Calculated properties

vdW-DF2 gives a NbCoAs(010) slab (space group Pnma) (t$_{film}$ = 7.4 Å) (remark: doubtful: it includes the strain energy of another functional's geometry) a γ$_{surf}$ of 1.30 J/m2.
HSE gives the (110) surface of In3Ga2Te5 (space group I4/mmm) (12.1 Å film) (remark: doubtful: it includes the strain energy of another functional's geometry) a γ$_{surf}$ of 0.16 J/m2.